First-principles data

With r2SCAN meta-GGA, we obtain for monoclinic Sc<sub>6</sub>As<sub>3</sub>P<sub>2</sub>Se [C2/m, monoclinic] an ε<sub>2</sub> at 3 eV excluding the intraband (Drude) term of 11 and an ε<sub>2</sub> at 5 eV excluding the intraband (Drude) term of 8.8.
With r2SCAN meta-GGA, we obtain for orthorhombic NiPd<sub>6</sub>Au<sub>5</sub> [Immm, orthorhombic] a magnitude of the spin contribution to the nickel magnetic moment in the presence of SOC of 1.25 μ_B and a net spin moment with SOC of 1.82 μB per formula unit.
Calculations on Rb3Mg2USe6 [C2/m, #12] with r²SCAN+rVV10 yield an electron mass parallel to the b-axis of 5.0 m_0, an a-axis electron effective mass of 7.8 m_0 and a conduction-band effective mass normal to the (001) plane of 21 m_0.
With r²SCAN+U, we obtain for KLaPuCl6 [P-31c] a site-resolved magnetic moment (La) of 0.06 μ_B and a site-resolved magnetic moment (Pu) of 5.43 μ_B.